Computed values

According to r²SCAN, Nb4InTe4Se4 [F-43m] has a unit cell dimension a of 11.18 Å, a calculated density of 6.239 g/cc, an average nearest-neighbour interatomic distance of 2.615 Å and a min. internuclear distance of 2.554 Å. At the HSE level, the Ni$_5$O$_8$ (100) surface [No. 12] (4.5 Å slab) (remark: not the ground state) shows a surface formation energy of 0.64 J/m^2. At the GGA-PBEsol level, P substituting for Si (site 1 of 5) in Ge8Si5C3 [Cm] (1 in 15) shows a substitutional energy of 0.01 eV. According to GGA-PBEsol, YSc$_4$ [No. 139] has a frequency of the lowest Γ-point optical mode (negative values denote imaginary frequencies) of 78.92 cm⁻¹.